Simulation summary

With PBE0@PBE, we obtain for rock-salt BaSe(001) surface (Fm$\bar{3}$m) (thickness t = 10.0 Å) an E$_{vac}$ − E$_{CBM}$ of 1.7 eV. Measurements on BaSe (cubic, Fm-3m) find an electron affinity of 0.95 eV (298 K).
With HSE06@PBE, we obtain for a (110) film of HgTe (thickness ~7 Å, S replacing the outermost Te atoms) an E$_{vac}$ − E$_{CBM}$ of 5.3 eV.
With HSE06+D4, we obtain for ZnMgSe$_2$(11$\bar{2}$0) surface (P3m1) (thickness t = 6.2 Å) an E$_{vac}$ − E$_{CBM}$ of 3.2 eV.
With HSEsol, we obtain for Zn$_2$CdMg$_2$S$_5$(11$\bar{2}$0) surface (R3m) (thickness t = 3.9 Å) an E$_{vac}$ − E$_{CBM}$ of 3.2 eV.
Calculations on the (11-20) surface of In2GaAsSb2 (P3m1) (4.5 Å film) with LDA yield an E$_{vac}$ − E$_{CBM}$ of 3.9 eV.
Calculations on a (111) film of Li$_2$Te (thickness ~11 Å, Cu replacing the outermost Li atoms) with SCAN yield an E$_{vac}$ − E$_{CBM}$ of 4.0 eV.
Calculations on SnGeSSe(11$\bar{2}$0) surface (R3m) (thickness t = 8.0 Å) with r²SCAN+rVV10 yield an E$_{vac}$ − E$_{CBM}$ of 3.9 eV.
With HSE06, we obtain for a sheet of ZrHfO$_4$ an E$_{vac}$ − E$_{CBM}$ of 2.7 eV.
With optB88-vdW, we obtain for the (11-20) surface of GeSi5 (P3m1) (7.8 Å film, hydrogen-capped) an E$_{vac}$ − E$_{CBM}$ of 3.6 eV.
Calculations on rock-salt PbS(110) surface (thickness t = 12.7 Å) with HSE06 yield an E$_{vac}$ − E$_{CBM}$ of 3.2 eV. Experiment gives PbS (Fm-3m) an electron affinity of 4.6 eV (300 K).
Calculations on a sheet of GaS (P-6m2) (4 layers) with HSE06@PBE yield an E$_{vac}$ − E$_{CBM}$ of 3.7 eV.
Calculations on Al$_3$GaInAs$_5$(11$\bar{2}$0) surface (R3m) (thickness t = 4.1 Å) with HSE06 yield an E$_{vac}$ − E$_{CBM}$ of 3.4 eV.
With PBE, we obtain for CrSr$_3$N$_3$(0001) surface (P6$_3$/m) (thickness t = 5.3 Å) (remark: doubtful) an E$_{vac}$ − E$_{CBM}$ of 1.9 eV.
With r²SCAN+rVV10, we obtain for ScYN$_2$(110) surface (P4/mmm) (thickness t = 11.8 Å) an E$_{vac}$ − E$_{CBM}$ of 3.0 eV.
With PBE+D3, we obtain for fluorite CeO$_2$(111) surface (thickness t = 6.2 Å) an E$_{vac}$ − E$_{CBM}$ of 4.3 eV. In experiments on CeO2 (Fm-3m), the electron affinity is 4 eV (from conduction band minimum versus vacuum).
With HSE06@PBE, we obtain for Al$_2$GeSiO$_7$(010) surface (Cm) (thickness t = 7.8 Å) an E$_{vac}$ − E$_{CBM}$ of 4.0 eV.
Calculations on the (11-20) surface of HgZnSeTe (P3m1) (4.3 Å film) with r2SCAN yield an E$_{vac}$ − E$_{CBM}$ of 3.4 eV.
With optB86b-vdW, we obtain for Cd$_3$S$_2$Se(010) surface (Imm2) (thickness t = 12.6 Å) an E$_{vac}$ − E$_{CBM}$ of 4.7 eV.
Calculations on AlGaNP(010) surface (Cm) (thickness t = 3.5 Å) with WC yield an E$_{vac}$ − E$_{CBM}$ of 2.8 eV.
With PBE+D3(BJ), we obtain for a sheet of ZrHf$_2$S$_4$Se$_2$ (C2/m) (2-layer slab) an E$_{vac}$ − E$_{CBM}$ of 5.2 eV.
With PBE+D3, we obtain for a sheet of InSbSTe$_2$ (R3m) (number of layers: 1) (remark: doubtful) an E$_{vac}$ − E$_{CBM}$ of 4.8 eV.
With PBEsol+D3(BJ), we obtain for Mg$_2$SSe(11$\bar{2}$0) surface (R3m) (thickness t = 8.3 Å) an E$_{vac}$ − E$_{CBM}$ of 3.3 eV.
With r2SCAN, we obtain for pyrite-type RuS$_2$(001) surface (thickness t = 11.2 Å) an E$_{vac}$ − E$_{CBM}$ of 4.1 eV.
With LDA, we obtain for a sheet of GaInSe$_2$ (R3m) (number of layers: 1) (remark: doubtful) an E$_{vac}$ − E$_{CBM}$ of 4.5 eV.